{"formula": "Na2InAlSe4", "sg": "#82", "xc": "WC", "K_0 [GPa]": 25}
{"formula": "NiAgB2Cl8", "sg": "#164", "xc": "r2SCAN", "net magnetic moment μ [Bohr magnetons per atom]": 0.08}
{"formula": "UCo2Ge2", "sg": "#139", "case": "ε_biax = +0.8% in the (001) plane", "xc": "r2SCAN", "remark": "doubtful", "E(ε) − E(0) [meV/atom]": 1.119, "⟨σ_∥⟩ (tension positive) [GPa]": 1.124}
{"formula": "La4PtPS2", "sg": "#10", "xc": "PBEsol", "E_f [eV atom⁻¹]": -1.73}